First-principles data

Compound & Space group & System & Functional & Remark & Result \\
\hline
solid Ga2(C2H6NO)2(Et)4 (C2H6NO has SMILES NCC[O-]) & - & molecular crystal, P21/c symmetry, primitive-cell Z = 2, hypothetical structure with the Al analogue as template & rev-vdW-DF2 & - & density 1.461 g/cm3; lattice constant along the unique axis 9.970 Å; lowest zone-center optical phonon frequency 32 cm⁻¹ \\
calcium monosilicide (CaSi) & Cmcm & Ca randomly substituted for Si, defect-to-lattice-site ratio 6.2:100, corresponding to 12% of the silicon positions & DFT-PBEsol & many defects may have changed form on relaxing & density 2.34 g/cm3; relative volume difference from the pristine crystal with the same number of sites (uncertain by 0.5 percentage points or more) 7.2 % \\